* tetragonal BaZrN₂ (space group No. 129): r2SCAN+rVV10 volumetric mass density 5.89 g/cm3, energy relative to competing phases -135 meV per atom, E_coh per atom 6.05 eV atom⁻¹
* cubic TcAs (space group No. 198): r2SCAN volumetric mass density 9.36 g/cm3, energy relative to competing phases 57 meV per atom, E_coh per atom 4.78 eV atom⁻¹
* orthorhombic ordered Hf₀.₅Zr₀.₅O₂ (space group No. 18): r2SCAN volumetric mass density 7.47 g/cm3, energy relative to competing phases 35 meV per atom, E_coh per atom 7.64 eV atom⁻¹
* rhombohedral ZnBr₂ (zinc bromide) (space group No. 166): r2SCAN+rVV10 volumetric mass density 4.99 g/cm3, energy relative to competing phases 42 meV per atom, E_coh per atom 2.52 eV atom⁻¹ [lab value: cohesive energy = 2.35 eV per atom (CdCl2 type); ZnBr2 (orthorhombic): density = 4.22 g/cm³ (295 K)]
* orthorhombic Tb₂CdTl₃ (space group No. 65): PBEsol volumetric mass density 11.49 g/cm3, Fermi-level density of states 0.58 per eV per atom
* rhombohedral Cd₂SnSe₃ (space group No. 160): LDA volumetric mass density 5.93 g/cm3
* Ac2GaRhO6 (space group R-3): r2SCAN volumetric mass density 9.48 g/cm3, energy relative to competing phases 0 meV per atom, E_coh per atom 5.90 eV atom⁻¹
* monoclinic Li₂Ni₂TiO₅ (space group No. 12): r2SCAN+U volumetric mass density 4.88 g/cm3, energy relative to competing phases 23 meV per atom